Relaxed structures from a DFT study of these cases, among others:
- the reaction 1/2 F2(g) → F(surface) on initially bare Ru(10-10), after adsorbing 1.1 F per nm²
- the reaction F(g) → F(surface) on initially bare Ru(10-10), after adsorbing 1.1 F per nm²
- the reaction HF(g) → F(surface) + 1/2 H2(g) on initially bare Ru(10-10), after adsorbing 1.1 F per nm²
- the removal of one surface atom as Ru(g) on initially bare Ru(10-10), after adsorbing 1.1 F per nm²
- the removal of one surface atom as Ru(g) on bare Ru(10-10)
- the reaction 1/2 F2(g) → F(surface) on initially bare Ru(10-10), after adsorbing 2.2 F per nm²
- the reaction F(g) → F(surface) on initially bare Ru(10-10), after adsorbing 2.2 F per nm²
- the reaction HF(g) → F(surface) + 1/2 H2(g) on initially bare Ru(10-10), after adsorbing 2.2 F per nm²

They can include metastable forms and reference structures, such as a clean host or a free molecule. Learned potentials proposed many of the starting structures, and made any amorphous part.

The surface at one coverage (FRu64), relaxed in r2SCAN+rVV10 with the first 16 atoms held:
65
Lattice="10.788 0 0 0 8.5036 0 0 0 27" pbc="T T F"
Ru 0 1.063 2
Ru 2.697 1.063 2
Ru 5.394 1.063 2
Ru 8.091 1.063 2
Ru 0 5.315 2
Ru 2.697 5.315 2
Ru 5.394 5.315 2
Ru 8.091 5.315 2
Ru 1.349 3.189 2.779
Ru 4.045 3.189 2.779
Ru 6.742 3.189 2.779
Ru 9.44 3.189 2.779
Ru 1.349 7.441 2.779
Ru 4.045 7.441 2.779
Ru 6.742 7.441 2.779
Ru 9.44 7.441 2.779
Ru 1.349 1.062 4.272
Ru 4.045 1.064 4.269
Ru 6.743 1.064 4.271
Ru 9.44 1.063 4.269
Ru 1.349 5.316 4.272
Ru 4.045 5.314 4.269
Ru 6.743 5.314 4.271
Ru 9.44 5.314 4.269
Ru 0.004 3.189 5.04
Ru 2.693 3.189 5.04
Ru 2.698 7.441 5.046
Ru 5.393 7.441 5.047
Ru 8.092 7.441 5.047
Ru 10.787 7.441 5.046
Ru 5.396 3.189 5.054
Ru 8.089 3.189 5.054
Ru 2.7 1.064 6.652
Ru 5.392 1.07 6.651
Ru 8.094 1.07 6.651
Ru 10.786 1.064 6.652
Ru 2.7 5.313 6.652
Ru 5.392 5.307 6.651
Ru 8.094 5.308 6.651
Ru 10.786 5.314 6.652
Ru 1.348 3.189 7.429
Ru 4.041 3.189 7.424
Ru 6.743 3.189 7.427
Ru 9.445 3.189 7.425
Ru 1.349 7.441 7.421
Ru 4.044 7.441 7.421
Ru 6.742 7.441 7.406
Ru 9.442 7.441 7.421
Ru 6.743 1.04 8.936
Ru 6.743 5.338 8.936
Ru 1.349 1.062 8.959
Ru 4.051 1.078 8.957
Ru 9.435 1.077 8.958
Ru 1.349 5.316 8.959
Ru 4.051 5.3 8.957
Ru 9.435 5.301 8.958
Ru 0.018 3.189 9.649
Ru 2.679 3.189 9.65
Ru 2.699 7.441 9.632
Ru 5.388 7.441 9.623
Ru 8.097 7.441 9.625
Ru 10.786 7.441 9.634
Ru 5.426 3.188 9.688
Ru 8.06 3.189 9.688
F 6.74 3.185 11.339

The surface at one coverage (F4Ru64), relaxed in r2SCAN+rVV10 with the first 16 atoms held:
68
Lattice="10.788 0 0 0 8.5036 0 0 0 27" pbc="T T F"
Ru 0 1.063 2
Ru 2.697 1.063 2
Ru 5.394 1.063 2
Ru 8.091 1.063 2
Ru 0 5.315 2
Ru 2.697 5.315 2
Ru 5.394 5.315 2
Ru 8.091 5.315 2
Ru 1.349 3.189 2.779
Ru 4.045 3.189 2.779
Ru 6.742 3.189 2.779
Ru 9.44 3.189 2.779
Ru 1.349 7.441 2.779
Ru 4.045 7.441 2.779
Ru 6.742 7.441 2.779
Ru 9.44 7.441 2.779
Ru 1.349 1.065 4.268
Ru 4.046 1.061 4.267
Ru 6.743 1.065 4.268
Ru 9.44 1.06 4.269
Ru 1.349 5.312 4.268
Ru 4.046 5.317 4.267
Ru 6.743 5.312 4.268
Ru 9.44 5.317 4.269
Ru 2.706 3.189 5.047
Ru 5.385 3.189 5.047
Ru 8.101 3.189 5.046
Ru 10.778 3.189 5.046
Ru 0.01 7.441 5.047
Ru 2.688 7.441 5.047
Ru 5.403 7.441 5.047
Ru 8.081 7.441 5.047
Ru 0.001 1.063 6.652
Ru 2.696 1.064 6.653
Ru 5.395 1.064 6.653
Ru 8.09 1.063 6.652
Ru 0.001 5.314 6.652
Ru 2.696 5.313 6.653
Ru 5.395 5.313 6.653
Ru 8.09 5.314 6.652
Ru 1.348 3.189 7.411
Ru 4.046 3.189 7.44
Ru 6.743 3.189 7.411
Ru 9.44 3.189 7.438
Ru 1.349 7.441 7.439
Ru 4.045 7.441 7.407
Ru 6.742 7.441 7.439
Ru 9.44 7.441 7.409
Ru 4.045 1.003 8.934
Ru 9.439 1.005 8.937
Ru 1.349 1.115 8.932
Ru 6.742 1.115 8.932
Ru 1.349 5.263 8.932
Ru 6.742 5.263 8.932
Ru 4.045 5.375 8.934
Ru 9.439 5.373 8.936
Ru 2.745 3.189 9.685
Ru 5.346 3.189 9.685
Ru 8.138 3.189 9.684
Ru 10.741 3.189 9.684
Ru 0.048 7.441 9.686
Ru 2.65 7.441 9.688
Ru 5.441 7.441 9.687
Ru 8.043 7.441 9.686
F 4.046 3.188 11.328
F 9.44 3.188 11.328
F 1.351 7.44 11.329
F 6.74 7.441 11.329

The surface at one coverage (F6Ru64, net moment 2.8 μB), relaxed in r2SCAN+rVV10 with the first 16 atoms held:
70
Lattice="10.788 0 0 0 8.5036 0 0 0 27" pbc="T T F"
Ru 0 1.063 2
Ru 2.697 1.063 2
Ru 5.394 1.063 2
Ru 8.091 1.063 2
Ru 0 5.315 2
Ru 2.697 5.315 2
Ru 5.394 5.315 2
Ru 8.091 5.315 2
Ru 1.349 3.189 2.779
Ru 4.045 3.189 2.779
Ru 6.742 3.189 2.779
Ru 9.44 3.189 2.779
Ru 1.349 7.441 2.779
Ru 4.045 7.441 2.779
Ru 6.742 7.441 2.779
Ru 9.44 7.441 2.779
Ru 1.347 1.063 4.267
Ru 4.046 1.063 4.259
Ru 6.744 1.063 4.263
Ru 9.44 1.063 4.267
Ru 1.347 5.315 4.267
Ru 4.046 5.315 4.259
Ru 6.744 5.315 4.263
Ru 9.44 5.315 4.267
Ru 2.694 3.189 5.036
Ru 5.398 3.189 5.035
Ru 2.694 7.441 5.036
Ru 5.398 7.441 5.035
Ru 8.092 3.189 5.061
Ru 10.786 3.189 5.06
Ru 8.092 7.441 5.061
Ru 10.786 7.441 5.06
Ru 2.7 1.063 6.644
Ru 5.393 1.063 6.643
Ru 2.7 5.315 6.644
Ru 5.393 5.315 6.643
Ru 8.096 1.063 6.658
Ru 10.784 1.063 6.656
Ru 8.096 5.315 6.658
Ru 10.784 5.315 6.656
Ru 1.353 3.189 7.421
Ru 4.045 3.189 7.413
Ru 6.738 3.188 7.423
Ru 1.353 7.441 7.421
Ru 4.045 7.441 7.413
Ru 6.738 7.44 7.423
Ru 9.441 3.189 7.463
Ru 9.441 7.441 7.463
Ru 1.338 1.063 8.914
Ru 4.05 1.063 8.933
Ru 6.755 1.063 8.909
Ru 9.44 1.063 8.9
Ru 1.338 5.315 8.914
Ru 4.05 5.315 8.933
Ru 6.755 5.314 8.909
Ru 9.44 5.315 8.9
Ru 2.691 3.189 9.658
Ru 5.402 3.188 9.661
Ru 2.691 7.441 9.658
Ru 5.402 7.44 9.661
Ru 0.123 3.189 9.786
Ru 7.968 3.188 9.788
Ru 0.123 7.441 9.786
Ru 7.968 7.44 9.788
F 9.44 3.188 11.239
F 9.44 7.44 11.239
F 1.524 3.189 11.356
F 6.57 3.189 11.358
F 1.525 7.441 11.356
F 6.57 7.441 11.358

The surface at one coverage (F8Ru64), relaxed in r2SCAN+rVV10 with the first 16 atoms held:
72
Lattice="10.788 0 0 0 8.5036 0 0 0 27" pbc="T T F"
Ru 0 1.063 2
Ru 2.697 1.063 2
Ru 5.394 1.063 2
Ru 8.091 1.063 2
Ru 0 5.315 2
Ru 2.697 5.315 2
Ru 5.394 5.315 2
Ru 8.091 5.315 2
Ru 1.349 3.189 2.779
Ru 4.045 3.189 2.779
Ru 6.742 3.189 2.779
Ru 9.44 3.189 2.779
Ru 1.349 7.441 2.779
Ru 4.045 7.441 2.779
Ru 6.742 7.441 2.779
Ru 9.44 7.441 2.779
Ru 1.349 1.063 4.26
Ru 4.046 1.063 4.262
Ru 6.742 1.063 4.265
Ru 9.439 1.063 4.262
Ru 1.348 5.315 4.26
Ru 4.046 5.315 4.262
Ru 6.743 5.315 4.264
Ru 9.44 5.315 4.262
Ru 2.699 3.189 5.051
Ru 5.392 3.189 5.051
Ru 8.093 3.189 5.051
Ru 10.787 3.189 5.051
Ru 2.698 7.44 5.051
Ru 5.392 7.44 5.051
Ru 8.093 7.44 5.051
Ru 10.787 7.44 5.051
Ru 2.705 1.063 6.648
Ru 5.387 1.063 6.646
Ru 8.098 1.063 6.646
Ru 10.781 1.063 6.648
Ru 2.704 5.314 6.648
Ru 5.388 5.314 6.647
Ru 8.097 5.315 6.647
Ru 10.782 5.315 6.648
Ru 1.349 3.189 7.419
Ru 4.046 3.189 7.448
Ru 6.742 3.189 7.418
Ru 9.439 3.189 7.448
Ru 1.348 7.441 7.42
Ru 4.046 7.441 7.449
Ru 6.743 7.441 7.418
Ru 9.439 7.441 7.449
Ru 1.349 1.061 8.909
Ru 4.046 1.064 8.887
Ru 6.743 1.061 8.912
Ru 9.439 1.064 8.887
Ru 1.349 5.313 8.908
Ru 4.046 5.316 8.889
Ru 6.742 5.313 8.911
Ru 9.439 5.316 8.888
Ru 0.102 3.189 9.764
Ru 2.595 3.189 9.765
Ru 5.496 3.189 9.764
Ru 7.989 3.189 9.763
Ru 0.102 7.443 9.765
Ru 2.595 7.441 9.765
Ru 5.496 7.441 9.764
Ru 7.989 7.443 9.764
F 4.045 3.141 11.203
F 9.44 3.145 11.202
F 4.045 7.428 11.203
F 9.44 7.432 11.203
F 1.348 3.223 11.395
F 6.743 3.225 11.395
F 1.348 7.447 11.396
F 6.743 7.448 11.396

The surface at one coverage (F12Ru64, net moment 0.2 μB), relaxed in r2SCAN+rVV10 with the first 16 atoms held:
76
Lattice="10.788 0 0 0 8.5036 0 0 0 27" pbc="T T F"
Ru 0 1.063 2
Ru 2.697 1.063 2
Ru 5.394 1.063 2
Ru 8.091 1.063 2
Ru 0 5.315 2
Ru 2.697 5.315 2
Ru 5.394 5.315 2
Ru 8.091 5.315 2
Ru 1.349 3.189 2.779
Ru 4.045 3.189 2.779
Ru 6.742 3.189 2.779
Ru 9.44 3.189 2.779
Ru 1.349 7.441 2.779
Ru 4.045 7.441 2.779
Ru 6.742 7.441 2.779
Ru 9.44 7.441 2.779
Ru 1.348 1.065 4.26
Ru 4.044 1.063 4.261
Ru 6.742 1.061 4.254
Ru 9.44 1.069 4.253
Ru 1.35 5.316 4.256
Ru 4.047 5.314 4.261
Ru 6.744 5.314 4.259
Ru 9.439 5.309 4.253
Ru 8.094 7.439 5.046
Ru 10.785 7.442 5.045
Ru 0.003 3.193 5.061
Ru 2.689 3.193 5.05
Ru 5.402 3.184 5.051
Ru 8.088 3.184 5.058
Ru 2.704 7.443 5.054
Ru 5.387 7.439 5.055
Ru 8.085 5.302 6.65
Ru 5.396 1.048 6.661
Ru 0.007 1.077 6.652
Ru 2.701 1.064 6.656
Ru 8.087 1.07 6.658
Ru 0.004 5.307 6.661
Ru 2.693 5.33 6.661
Ru 5.39 5.315 6.653
Ru 4.048 3.192 7.386
Ru 6.741 3.177 7.444
Ru 9.439 3.189 7.435
Ru 4.046 7.441 7.449
Ru 6.752 7.428 7.394
Ru 9.439 7.439 7.389
Ru 1.338 7.452 7.396
Ru 1.352 3.201 7.452
Ru 4.058 1.043 8.909
Ru 6.758 1.035 8.923
Ru 9.453 1.046 8.95
Ru 1.363 1.096 8.928
Ru 1.329 5.331 8.922
Ru 4.028 5.337 8.919
Ru 6.723 5.287 8.927
Ru 9.421 5.332 8.951
Ru 8.112 7.434 9.639
Ru 10.767 7.447 9.634
Ru 2.757 3.214 9.73
Ru 5.37 3.164 9.7
Ru 8.159 3.183 9.761
Ru 10.698 3.193 9.758
Ru 5.441 7.403 9.752
Ru 2.644 7.483 9.751
F 6.791 0.246 10.91
F 9.835 0.371 10.911
F 1.795 0.512 10.885
F 4.196 1.804 10.889
F 3.74 4.683 10.89
F 6.266 5.864 10.886
F 9.003 5.992 10.908
F 1.261 6.143 10.904
F 1.351 3.204 11.221
F 6.721 3.193 11.235
F 4.046 7.466 11.26
F 9.433 3.183 11.357

The surface at one coverage (F16Ru64, net moment 1.2 μB), relaxed in r2SCAN+rVV10 with the first 16 atoms held:
80
Lattice="10.788 0 0 0 8.5036 0 0 0 27" pbc="T T F"
Ru 0 1.063 2
Ru 2.697 1.063 2
Ru 5.394 1.063 2
Ru 8.091 1.063 2
Ru 0 5.315 2
Ru 2.697 5.315 2
Ru 5.394 5.315 2
Ru 8.091 5.315 2
Ru 1.349 3.189 2.779
Ru 4.045 3.189 2.779
Ru 6.742 3.189 2.779
Ru 9.44 3.189 2.779
Ru 1.349 7.441 2.779
Ru 4.045 7.441 2.779
Ru 6.742 7.441 2.779
Ru 9.44 7.441 2.779
Ru 1.345 5.314 4.248
Ru 1.35 1.064 4.259
Ru 4.045 1.066 4.253
Ru 6.737 1.059 4.251
Ru 9.445 1.06 4.257
Ru 4.049 5.312 4.251
Ru 6.736 5.318 4.252
Ru 9.446 5.317 4.255
Ru 8.089 3.185 5.032
Ru 5.397 7.443 5.043
Ru 8.094 7.442 5.043
Ru 0.002 3.19 5.074
Ru 2.695 3.19 5.051
Ru 5.398 3.185 5.072
Ru 2.7 7.44 5.058
Ru 10.781 7.441 5.057
Ru 8.087 5.313 6.647
Ru 0.005 1.059 6.664
Ru 2.697 1.076 6.66
Ru 5.379 1.061 6.669
Ru 8.088 1.062 6.663
Ru 0.008 5.319 6.658
Ru 2.693 5.305 6.657
Ru 5.393 5.307 6.65
Ru 4.044 3.2 7.437
Ru 6.757 3.179 7.381
Ru 9.429 3.188 7.358
Ru 1.365 7.436 7.417
Ru 4.031 7.444 7.422
Ru 6.736 7.442 7.44
Ru 1.349 3.19 7.455
Ru 9.434 7.445 7.456
Ru 1.352 1.068 8.929
Ru 4.015 1.064 8.944
Ru 6.765 1.053 8.905
Ru 9.387 1.076 8.888
Ru 1.367 5.311 8.939
Ru 4.041 5.324 8.919
Ru 6.811 5.319 8.856
Ru 9.399 5.296 8.878
Ru 5.388 3.18 9.69
Ru 10.762 3.201 9.699
Ru 2.718 7.446 9.677
Ru 5.416 7.423 9.696
Ru 8.088 7.427 9.7
Ru 10.769 7.435 9.749
Ru 2.714 3.228 9.803
F 9.527 1.866 10.732
F 6.778 4.412 10.654
F 9.556 4.538 10.739
F 6.543 1.82 10.769
F 4.699 5.858 10.806
F 0.966 0.431 10.863
F 0.99 5.945 10.872
F 3.636 1.165 11.094
F 1.331 3.156 11.294
F 4.062 3.545 11.294
F 9.318 7.439 11.297
F 5.609 8.057 11.675
F 2.968 7.371 11.819
Ru 4.064 0.18 12.749
F 5.118 1.524 13.377
F 2.579 0.821 13.587
F 4.462 7.531 14.099

The surface at one coverage (F24Ru64, net moment 0.1 μB), relaxed in r2SCAN+rVV10 with the first 16 atoms held:
88
Lattice="10.788 0 0 0 8.5036 0 0 0 27" pbc="T T F"
Ru 0 1.063 2
Ru 2.697 1.063 2
Ru 5.394 1.063 2
Ru 8.091 1.063 2
Ru 0 5.315 2
Ru 2.697 5.315 2
Ru 5.394 5.315 2
Ru 8.091 5.315 2
Ru 1.349 3.189 2.779
Ru 4.045 3.189 2.779
Ru 6.742 3.189 2.779
Ru 9.44 3.189 2.779
Ru 1.349 7.441 2.779
Ru 4.045 7.441 2.779
Ru 6.742 7.441 2.779
Ru 9.44 7.441 2.779
Ru 1.348 5.311 4.242
Ru 4.044 5.309 4.238
Ru 6.742 5.308 4.24
Ru 9.44 5.311 4.242
Ru 1.35 1.064 4.278
Ru 4.047 1.066 4.27
Ru 6.739 1.065 4.27
Ru 9.438 1.062 4.279
Ru 2.698 7.442 5.045
Ru 5.393 7.439 5.036
Ru 8.089 7.44 5.046
Ru 2.698 3.188 5.109
Ru 5.393 3.185 5.107
Ru 8.091 3.186 5.109
Ru 10.787 3.187 5.109
Ru 0.001 7.442 5.052
Ru 0.003 5.346 6.641
Ru 2.698 5.347 6.641
Ru 5.391 5.347 6.633
Ru 8.086 5.34 6.639
Ru 0 1.043 6.695
Ru 2.69 1.037 6.678
Ru 5.396 1.034 6.665
Ru 8.1 1.035 6.681
Ru 1.343 3.202 7.312
Ru 4.043 3.193 7.335
Ru 6.744 3.194 7.335
Ru 9.444 3.201 7.317
Ru 4.043 7.443 7.428
Ru 6.741 7.438 7.421
Ru 1.346 7.446 7.46
Ru 9.447 7.435 7.454
Ru 4.064 5.337 8.836
Ru 6.715 5.327 8.828
Ru 1.348 5.31 8.874
Ru 9.442 5.291 8.872
Ru 1.367 1.022 9.03
Ru 4.057 1.012 8.952
Ru 6.738 1.008 8.961
Ru 9.428 1.004 9.02
F 1.372 3.136 9.427
F 9.404 3.086 9.449
F 4.037 3.075 9.467
F 6.707 3.058 9.468
Ru 8.065 7.444 9.661
Ru 0.002 7.451 9.696
Ru 2.722 7.475 9.702
Ru 5.389 7.506 9.708
F 10.784 5.258 10.528
F 2.698 5.532 10.596
F 8.077 5.464 10.553
F 5.391 5.579 10.613
F 9.642 1.264 11.141
F 1.264 1.428 11.132
F 6.961 1.742 11.599
F 4.06 1.768 11.57
F 7.983 7.795 11.657
F 0.042 7.488 11.804
F 2.717 7.903 11.766
F 5.417 8.016 11.753
Ru 2.477 1.149 12.614
Ru 8.605 0.839 12.721
Ru 5.525 1.172 12.802
F 2.306 2.814 13.331
F 9.1 2.359 13.627
F 9.023 6.429 13.611
Ru 10.149 7.879 13.636
F 5.586 2.751 13.711
F 0.986 0.554 13.767
F 7.052 0.467 13.926
F 3.933 0.622 13.904
F 9.835 8.217 15.41
